Cd3SeTe2 (P-3m1, #164); DFT-r2SCAN; D(E) averaged from about 0.2 eV below to about 0.2 eV above E_F: 0.299 states/eV per atom; VRH shear modulus G: 25.63 GPa; Young's modulus E in the Hill approximation: 67.04 GPa; Poisson's ratio ν_H in the Hill approximation: 0.308; longitudinal wave velocity of the polycrystalline aggregate: 3.628 km s⁻¹; shear sound speed (polycrystalline): 1.911 km s⁻¹
Rh2AuGe (Fm-3m); rSCAN; D(E) averaged from about 0.2 eV below to about 0.2 eV above E_F: 0.539 states/eV per atom; average Fermi velocity: 4.021 10⁵ m/s